{"formula": "pristine W(110)", "case": "Mo(C6H6)2 adsorbed on a full inhibitor layer of acetic acid (bound by AcOH → C2H3O2* + ½ H2; 7.4 per nm²), less one molecule per cell,, surface cell area 1.48 nm²", "xc": "optB88-vdW//r2SCAN+rVV10", "remark": "not checked against measurements; a structure isn't fully relaxed", "molecular E_ads, negative for exothermic adsorption [eV]": -0.47}
{"formula": "amorphous HfO2 with 6.7 OH per nm²", "case": "reaction O-H* + Hf(MeCp)2Me2 → O-Hf(MeCp)Me2* + MeCpH (Hf(MeCp)2Me2 = dimethylbis(methylcyclopentadienyl)hafnium) at a full inhibitor layer of bis(dimethylamino)dimethylsilane (bound by SiMe2(NMe2)2 + H* → SiC4H12N* + C2H7N; 1.7 per nm²), less one molecule per cell,, 1.19 nm² cell", "xc": "rev-vdW-DF2//r2SCAN+rVV10", "remark": "not checked against measurements; an unconfirmed saddle; one patch of a glass that a learned potential made", "saddle-point energy relative to the isolated reactants [eV]": 1.14, "reaction barrier from the adsorbed state [eV]": 2.30, "increase in TS energy caused by the inhibitor, relative to the uninhibited surface, each at its best site [eV]": 1.01}
{"formula": "the gas-phase ion-pair formation e⁻ + SnH2Et2 → SnHEt2⁺ + H⁻ + e⁻", "xc": "ωB97M-V//ωB97X-D3(BJ)", "remark": "not checked against measurements", "minimum energy thermochemically required for the reaction at 0 K [eV]": 8.95}
{"formula": "Ta solute at a symmetric Σ11 (332)/[11̄0] tilt boundary in BCC Mo", "case": "replacing Mo, 1.07 solute atoms per nm²", "xc": "LAK + Landauer transport", "remark": "the same calculation in r2SCAN missed its lab check on pure metals' clean boundaries; may not be converged", "added area-specific resistance vs. the undoped boundary [fΩ m²]": -0.026, "resistance–area product (RA) [fΩ m²]": 0.931, "average probability of electron reflection [%]": 51.9, "G/A (Landauer) [×10¹⁵ S/m²]": 0.5571}